DFT results

Crystal & System & Theory & Remark & Result \\
\hline
reaction Al(CH3CH(CH2)CH3)3* → Al(CH3CH(CH2)CH3)2* + CH3CH(CH2)CH3* on Al-terminated RuAl(100) precovered with 1.9 tmm per nm² & 1.61 nm² cell, tmm: trimethylenemethane & r2SCAN+rVV10//rev-vdW-DF2 & the same calculation in rev-vdW-DF2 missed its lab check on clean surfaces' barriers & forward barrier Ea,fwd, referenced to the adsorbed reactant 0.94 eV \\
splitting of SiH₃SiHSiH₃* into SiH₃SiH* and SiH₃* on the (010) face of NiSi terminated by nickel and silicon (b the shortest axis, c the longest) & - & optB88-vdW//rev-vdW-DF2 & the same calculation in rev-vdW-DF2 missed its lab check; the surface itself rearranges; an adsorbate has partly split & forward barrier Ea,fwd, referenced to the adsorbed reactant 0.19 eV \\
dissociation of adsorbed CH₃CH₂OH into adsorbed CH₂CH₂OH and H on Mo(110) at an EtCp precoverage of 2.3 nm⁻² & surface cell area 1.75 nm² & optB88-vdW//rev-vdW-DF2 & the same calculation in rev-vdW-DF2 missed its lab check on clean surfaces' barriers & forward barrier Ea,fwd, referenced to the adsorbed reactant 0.91 eV; reverse reaction barrier with respect to separately adsorbed products 0.92 eV; TS energy vs. gas-phase reactant 0.33 eV \\
AlCl₃* → AlCl₂* + Cl* on Br-precovered Al/Sc-terminated Al₃Sc(111) (7.7 Br/nm²) & surface cell area 1.16 nm² & optB88-vdW//rev-vdW-DF2 & the same calculation in rev-vdW-DF2 missed its lab check on clean surfaces' barriers; the saddle has no imaginary mode on a rigid slab & forward barrier Ea,fwd, referenced to the adsorbed reactant 1.31 eV; TS energy vs. gas-phase reactant 0.57 eV \\
splitting of N₂H₄* into 2 NH₂* on the ruthenium (101̄5) facet bearing an acetylacetonate (acac) adlayer of 1.8 ligands per nm² & 1.69 nm² cell, acac: acetylacetonate & r2SCAN+rVV10//rev-vdW-DF2 & the same calculation in rev-vdW-DF2 missed its lab check on clean surfaces' barriers & forward barrier Ea,fwd, referenced to the adsorbed reactant 0.53 eV; reverse reaction barrier with respect to separately adsorbed products 2.82 eV \\
elementary step SiFI₂* → SiFI* + I* at the Si/Ti-terminated (0001) surface of Ti₅Si₃ & - & rev-vdW-DF2 & this method missed its lab check; the program warned about an electronic state; the barrier may be far too high, as the path may not begin at the reactant's lowest pose & forward barrier Ea,fwd, referenced to the adsorbed reactant 0.63 eV \\
surface reaction H₂O₂_ads → OOH_ads + H_ads on Rh(111) with 3.0 × 10¹⁴ cm⁻² of preadsorbed PF₃ & surface cell area 1.01 nm² & rev-vdW-DF2 & this method missed its lab check on clean surfaces' barriers; only an estimate, as no saddle converged; further bonds break past the saddle & forward barrier Ea,fwd, referenced to the adsorbed reactant 0.45 eV \\
step SiH₂OH* → SiH₂* + OH* on the tetragonal polymorph of MoSi₂, (110) facet, Mo/Si-terminated & - & RPBE//rev-vdW-DF2 & - & forward barrier Ea,fwd, referenced to the adsorbed reactant 0.81 eV \\
reaction Cu(dmap)2* → Cu(dmap)* + dmap* on Al-terminated θ-CuAl2(001) precovered with 10.9 O per nm² & 1.83 nm² cell, dmap: 1-dimethylamino-2-propoxide & rev-vdW-DF2 & this method missed its lab check on clean surfaces' barriers; the surface itself rearranges; the layer rearranges into a higher form than its reference, and a lower one may exist; an adsorbed state may be short-lived; it may split as it lands; the layer has a lower arrangement that the search missed & forward barrier Ea,fwd, referenced to the adsorbed reactant 0.29 eV \\
Si₃H₈* → SiH₃SiH₂SiH₂* + H* on tetragonal WSi₂(112), Si-terminated, 4.8 CH₃ nm⁻² precoverage & surface cell area 1.24 nm² & r2SCAN+rVV10//rev-vdW-DF2 & the same calculation in rev-vdW-DF2 missed its lab check on clean surfaces' barriers & forward barrier Ea,fwd, referenced to the adsorbed reactant 0.80 eV; reverse reaction barrier with respect to separately adsorbed products 0.90 eV; TS energy vs. gas-phase reactant 0.41 eV; ΔETS relative to the clean surface (gas-phase reference for both) 0.66 eV \\
reaction CoH(PF₃)₄* → CoH(PF₃)₃* + PF₃* on Co/Si-terminated CoSi(100) precovered with 2.6 PF₃ per nm² & surface cell area 1.56 nm² & optB88-vdW//rev-vdW-DF2 & the same calculation in rev-vdW-DF2 missed its lab check on clean surfaces' barriers; an earlier saddle may be higher & forward barrier Ea,fwd, referenced to the adsorbed reactant 0.03 eV \\
surface reaction SiHF₂(a) → SiF₂(a) + H(a) on the Si termination of HfSi(210) (unit cell axes b < c < a) & - & rev-vdW-DF2 & this method missed its lab check & forward barrier Ea,fwd, referenced to the adsorbed reactant 0.27 eV \\